DFT results

Crystal, Symmetry, Case, Theory, V/N [A^3/atom]
V8NiPd, Cmmm, -, HSE, 13.0
SrCaS6, P-4, -, PET-OMat-S (machine-learned potential), 21.8
cubic Mg2Ge, -, -, WC, 21.9
Ba2HFI2, P-4m2, +1.6% uniaxial strain along [110], PET-MAD-S 1.6 (machine-learned potential), 29.2
ordered In0.5Al0.5P, R3m, -, DFT-LDA, 22.4
MgPb2Zn2S5, R3m, -, PET-OMat-S (machine-learned potential), 20.8
ordered AgCdI1.5Cl1.5, Cm, -, r²SCAN, 30.5
TiGaB, P-6m2, -, PET-OMat-S (machine-learned potential), 12.4